Simulation summary

## Al2N4ScY (C2, No. 5)
r2SCAN results
remark: doubtful: it includes the strain energy of another functional's geometry
E_f: -1.58 eV atom⁻¹

## iridium ditelluride (C2/m, No. 12)
PET-OMat-S (machine-learned potential) results
remark: doubtful: it includes the strain energy of another functional's geometry
E_f: -0.27 eV atom⁻¹

## N3Pb3V (Cmcm, No. 63)
PBEsol results
E_f: 0.18 eV atom⁻¹

## ordered Hf0.5Zr0.5Nb2 (F-43m, No. 216)
PET-OMat-S (machine-learned potential) results
E_f: 0.05 eV atom⁻¹

## ordered Mg0.25Hg0.5Zn0.25O (Pmmm, No. 47)
PBEsol results
remark: doubtful: it includes the strain energy of another functional's geometry
E_f: -0.92 eV atom⁻¹

## ordered PtS0.5Se0.5Te (Pm, No. 6)
LDA results
remark: doubtful: it includes the strain energy of another functional's geometry
E_f: -0.41 eV atom⁻¹

## Na2O7Ti2V (P21/m, No. 11)
PBE+U results
E_f: -2.91 eV atom⁻¹

## InMgP2Rb (P-4m2, No. 115)
PBE results
E_f: -0.46 eV atom⁻¹

## N3Nb2Ta (C2/m, No. 12)
PET-OMat-S (machine-learned potential) results
E_f: -1.09 eV atom⁻¹

## BiCe2O6Ru (P4/mmm, No. 123)
SevenNet-0 (machine-learned potential) results
E_f: -1.61 eV atom⁻¹

## ordered ZrS0.5Se0.75Te0.75 (P3m1, No. 156)
PBE+D3(BJ) results
E_f: -1.11 eV atom⁻¹

## Ag2CaH2Cl2 (P4/mmm)
r2SCAN+rVV10 results
E_f: -0.46 eV atom⁻¹